| Formula | Case | Method | Remark | Result |
|---|---|---|---|---|
| a-InGaZnO4 model prepared by cooling at 3 K/ps | H atom (neighbours Zn at 1.70 Å (which has 4 O), In at 1.82 Å (4 O); nearest O at 2.44 and 2.82 Å) at an O vacancy holding one H (charge 0; as H on metal; the missing O was bonded to 2 In, 1 Ga and 1 Zn; nearest metals In at 1.6 Å, Ga at 2.3 Å, Zn at 2.3 Å, In at 2.4 Å and Ga at 3.4 Å) | LAK on r2SCAN geometries | a learned potential made the glass; it may ionize in a larger cell; this form is never the stable one in HSE06 | s-like net spin within the atom's PAW radius 0.026 electrons |
| amorphous gallium-zinc oxide (1:1 Ga:Zn) | O atom (neighbours Ga at 1.84 Å (which has 4 O), Zn at 2.05 Å (4 O), Ga at 2.06 Å (5 O), Ga at 2.29 Å (5 O); 2.44 Å from the defect) at interstitial H (charge 0; as H on metal; nearest metals Zn at 1.8 Å, Ga at 2.6 Å, Ga at 2.7 Å, Ga at 2.8 Å and Ga at 2.9 Å) | HSE06 on r2SCAN geometries | a learned potential made the glass; this form is never the stable one in HSE06 | s-like net spin within the atom's PAW radius 0.005 electrons; spin-up minus spin-down p occupancy of the atom's PAW sphere 0.100 electrons |
| amorphous gallium-zinc oxide (5:1 Ga:Zn) | Ga atom (neighbours O at 1.91, 1.95, 2.03 and 2.16 Å; nearest metal Ga at 2.86 Å; 2.02 Å from the defect) with the most spin in its sphere at an O vacancy (charge +1; the missing O was bonded to 2 Ga and 2 Zn; nearest metals Ga at 2.0 Å, Ga at 2.1 Å, Zn at 2.5 Å, Zn at 2.7 Å and Ga at 3.1 Å) | LAK on r2SCAN geometries | a learned potential made the glass; this form is never the stable one in HSE06 | s-like net spin within the atom's PAW radius 0.204 electrons; spin-up minus spin-down p occupancy of the atom's PAW sphere 0.080 electrons; atomic d spin population ρd within the PAW radius -0.006 electrons |
| am-Ga2O3 | H atom (neighbours Ga at 1.61 Å (which has 3 O), Ga at 2.16 Å (3 O); nearest O at 2.60 and 2.69 Å) at an O vacancy holding one H (charge 0; as H on metal; the missing O was bonded to 3 Ga; nearest metals Ga at 1.8 Å, Ga at 1.9 Å, Ga at 2.1 Å, Ga at 3.1 Å and Ga at 3.3 Å) | LAK on r2SCAN geometries | a learned potential made the glass; this form is never the stable one in HSE06 | s-like net spin within the atom's PAW radius 0.023 electrons |